Simulation summary

Crystal, Case, Functional, Remark, Result
α-cristobalite SiO2(101) with 4.9 single silanols per nm², "reaction O-H* + Hf(MeCp)2Me(OMe) → O-Hf(MeCp)2(OMe)* + CH4 (first ligand exchange), 1.63 nm² cell", HSE06-D3(BJ)//r2SCAN+rVV10, not checked against measurements, "ΔE_ads before reaction (negative if bound) -1.29 eV; reaction energy from separated reactants to separated products -2.63 eV; energy of reaction from isolated reactants to isolated products, at the best site identified -2.69 eV; energy change from separated reactants to products still adsorbed on the surface -2.66 eV; energy cost of desorbing the gaseous product from the surface 0.03 eV"
(111) face of germanium capped with hydrogen atoms, "reaction SnCl4(g) + H* → SnCl3* + HCl(g) (exchange with a surface group; the two bonds swap partners) at a surface Ge atom, 1.25 nm² slab cell", RPBE//r2SCAN+rVV10, not checked against measurements, ΔE_ads before reaction (negative if bound) 0.22 eV; reaction energy from separated reactants to separated products -0.02 eV; energy change from separated reactants to products still adsorbed on the surface 0.01 eV; energy cost of desorbing the gaseous product from the surface -0.03 eV
bare Si(001)-2×1 surface, "reaction SnH4(g) → SnH3* + H* (dissociative adsorption; SnH3 goes to the Ge atom and H to the Si atom) at the two atoms of one dimer (bare Si and bare Ge), 2.36 nm² slab cell", HSE06-D3(BJ)//r2SCAN+rVV10, not checked against measurements, ΔE_ads before reaction (negative if bound) -0.82 eV; product energy referenced to the separated reactants -2.40 eV
(111) surface of silicon with every outermost atom terminated by a single hydrogen atom, "etch step (*Si)3Si• + HBr(g) → (*Si)3SiBr + H(g) (the dangling bond taking Br from HBr), periodic slab with a lateral area of 1.15 nm²", HSE06-D3(BJ)//r2SCAN+rVV10 with a CCSD(T) cluster correction, not checked against measurements, energy of adsorption before reaction (negative = favourable) -0.11 eV; reaction energy from separated reactants to separated products 0.17 eV; relative energy of the adsorbed product state (separated reactants = 0) 0.19 eV; energy required to desorb the volatile reaction product -0.02 eV
clean (001) surface of GaAs in the c(4×4)α reconstruction, "reaction AsH3(g) → AsH2* + H* (dissociative adsorption; AsH2 goes to the Ga atom and H to the As atom) at the two atoms of one dimer (bare Ga and bare As), middle dimer in its block, cell area 1.28 nm²", RPBE//r2SCAN+rVV10, not checked against measurements, ΔE_ads before reaction (negative if bound) -0.12 eV; product energy referenced to the separated reactants -0.16 eV
fluorinated bixbyite Y2O3(111) with 3.1 F/nm², "ligand transfer F* + Si(CH3)4 → CH3* + SiF(CH3)3, which hands CH3 to a top Y atom (originally bonded to 3 O and 3 F), lateral cell area of 1.94 nm²", r2SCAN+rVV10, not checked against measurements, "adsorption energy of the reactant in the initial state, negative when bound -0.49 eV; reaction energy from the separated reactants to the separated products 1.36 eV; reaction energy with products still adsorbed, relative to the separated reactants 0.36 eV; desorption energy of the gaseous reaction product 1.00 eV"
fluorinated monoclinic ZrO2(-111) surface at a F coverage of 18.0 nm⁻², "ligand transfer F* + HCl → Cl* + HF, which hands Cl to a top Zr atom (originally bonded to 5 F and 3 O), lateral cell area of 1.33 nm²", RPBE//r2SCAN+rVV10, "not checked against measurements; the starting site has a lower form; the surface is metastable, as it has a lower form", "adsorption energy of the reactant in the initial state, negative when bound 0.27 eV"
"fluorinated bixbyite In2O3(111), with 3.4 F per nm²", "ligand transfer F* + SiHCl(CH3)2 → H* + SiFCl(CH3)2, which hands H to a top In atom (originally bonded to 3 O and 3 F), 1.78 nm² cell", HSE06-D3(BJ)//r2SCAN+rVV10, not checked against measurements, "adsorption energy of the reactant in the initial state, negative when bound -0.58 eV; reaction energy from the separated reactants to the separated products 0.11 eV; reaction energy with products still adsorbed, relative to the separated reactants -0.61 eV; desorption energy of the gaseous reaction product 0.72 eV"
4H-SiC(000-1) (rest of the surface covered with H), "reaction H(g) + CH3* → CH4(g) (abstraction by a radical) at a surface C atom, an adjacent carbon terminated by hydrogen, lateral cell area 0.98 nm²", rev-vdW-DF2//r2SCAN+rVV10, not checked against measurements, pre-reaction adsorption energy (negative = energetically favorable) -0.02 eV; reaction energy from separated reactants to separated products -1.01 eV; relative energy of the adsorbed product state before desorption (separated reactants = 0) -1.15 eV; ΔE for desorption of the volatile product 0.15 eV
"AlN(10-10), with one NH2 on each top Al and one H on each top N", "reaction N-AlMe2* + N2H4 → N-AlMe(NHNH2)* + CH4 (co-reactant's ligand exchange; following N-H* + AlMe3 → N-AlMe2* + CH4; the grafted Al is bonded to one N and one NH2 of the surface), 0.93 nm² cell", r2SCAN+rVV10, not checked against measurements, "ΔE_ads before reaction (negative if bound) -0.56 eV; reaction energy from separated reactants to separated products -0.58 eV; energy of reaction from isolated reactants to isolated products, at the best site identified -1.20 eV; energy change from separated reactants to products still adsorbed on the surface -0.75 eV; energy cost of desorbing the gaseous product from the surface 0.17 eV"
fluorinated wurtzite ZnO (10-10) surface with an F coverage of 11.9 nm⁻², "ligand transfer F* + AlH(CH3)2 → H* + AlF(CH3)2, which hands H to a top Zn atom (originally bonded to 4 F and 1 O), lateral cell area of 1.34 nm²", rev-vdW-DF2//r2SCAN+rVV10, "not checked against measurements; the surface is metastable, as it has a lower form", "adsorption energy of the reactant in the initial state, negative when bound -1.80 eV; reaction energy from the separated reactants to the separated products -0.88 eV; reaction energy with products still adsorbed, relative to the separated reactants -2.45 eV; desorption energy of the gaseous reaction product 1.57 eV; reaction energy from the separated reactants to the separated products, in the surface's lowest form found -0.97 eV"
amorphous Al2O3 with 7.2 F per nm², "ligand transfer F* + SiCl4 → Cl* + SiFCl3, which hands Cl to a top Al atom (originally bonded to 2 O and 2 F), 1.11 nm² cell", HSE06-D3(BJ)//r2SCAN+rVV10, "not checked against measurements; one patch of a glass that a learned potential made; the surface is metastable, as it has a lower form", "adsorption energy of the reactant in the initial state, negative when bound -0.66 eV; reaction energy from the separated reactants to the separated products -0.31 eV; reaction energy with products still adsorbed, relative to the separated reactants -0.74 eV; desorption energy of the gaseous reaction product 0.43 eV"